Computed values

β-Ga₂O₃–β-In₀.₅Al₁.₅O₃ heterointerface (substrate: β-Ga₂O₃(001)) by a dielectric-dependent hybrid + SOC (remark: this method failed a lab check: barrier for holes) → valence band step from β-In0.5Al1.5O3 to β-Ga2O3 0.254 eV
bilayer InOCl by r2SCAN+rVV10 (remark: this method failed a lab check: normal stiffness) → interfacial normal stiffness 33.7 GPa/nm
LaCuO₂ (011̄2)/HgCdO₂ (111̄) by r2SCAN+rVV10 → work of interfacial separation 0.86 J/m^2, minimum atom–atom distance between film and substrate 2.32 Å, interface dipole -0.14 eV
NiAl (110)/Ti-terminated CaTiO₃ (010) (orthorhombic perovskite type) by r2SCAN+rVV10 with HSE06 band edges → n-type Schottky barrier height 0.44 eV
VRh₃/Si (110) interface by r2SCAN → interface energy per unit area -1.19 J/m^2
Ta (110)/LaAlO₃ (101̄4) (rhombohedral perovskite type) by r2SCAN+rVV10 → interfacial separation 1.44 Å
In₀.₈₁₂₅Ga₀.₁₈₇₅As₀.₈₇₅Sb₀.₁₂₅–Ga₀.₅Al₀.₅Sb heterointerface (substrate: GaSb(001)) by HSE06 + SOC → conduction band step from In0.8125Ga0.1875As0.875Sb0.125 to Ga0.5Al0.5Sb 1.278 eV, valence band step from Ga0.5Al0.5Sb to In0.8125Ga0.1875As0.875Sb0.125 -0.235 eV, calculated Eg(In₀.₈₁₂₅Ga₀.₁₈₇₅As₀.₈₇₅Sb₀.₁₂₅) 0.141 eV, calculated Eg(Al₀.₅Ga₀.₅Sb) 1.184 eV
P-4m2 Si3Ge(112) [diamond structure (110)] on I-42d CuAlSe2(110) by r2SCAN+rVV10 with HSE06 band edges (remark: not checked against measurements) → valence band step from CuAlSe₂ to Si₃Ge 0.97 eV, conduction band step from CuAlSe₂ to Si₃Ge -0.52 eV
Cr(110) on SnO2(110) (rutile structure) by r2SCAN+rVV10 → interfacial separation 1.22 Å
Nb/Ga₂AsSb (001) interface by r2SCAN → interface energy per unit area 0.31 J/m^2
Pd(111) on Si-ended V3Si(111) (A15 structure) by r2SCAN+rVV10 → interfacial separation 1.48 Å
SrSi₆N₈ (100)/TeO₂ (101) by r2SCAN+rVV10 → work of interfacial separation 1.85 J/m^2, minimum atom–atom distance between film and substrate 1.66 Å, interface dipole 1.29 eV
R-3c Al2O3(0001) on R-3m TlErS2(0001) by r2SCAN+rVV10 with HSE06 band edges (remark: 4f levels left out) → valence band step from TlErS₂ to Al₂O₃ -1.97 eV, conduction band step from TlErS₂ to Al₂O₃ 4.42 eV
Te substituting for P at the Au(001)/InP(001) interface, 1.43×10¹⁴ per cm² by r2SCAN (remark: the Fermi level reaches a band edge; a lone dopant may differ; an idealized interface; this method failed its lab check on Si and Ge) → change in electron barrier height upon doping -0.32 eV
Pm-3n W(111) on Fd-3m Ge(111) by r2SCAN+rVV10 with HSE06 band edges (remark: this method failed a lab check: a barrier's change between two metals on one substrate) → n-type Schottky barrier height 0.63 eV, p-type Schottky barrier height 0.04 eV; vs measured: W on Ge: Schottky barrier for electrons 0.48 eV (300 K, n-type; average where reported values spread)
F-43m AlP(100) on Pbam PbZrO3(001) by r2SCAN+rVV10 with HSE06 band edges → valence band step from PbZrO₃ to AlP -0.15 eV, conduction band step from PbZrO₃ to AlP -1.42 eV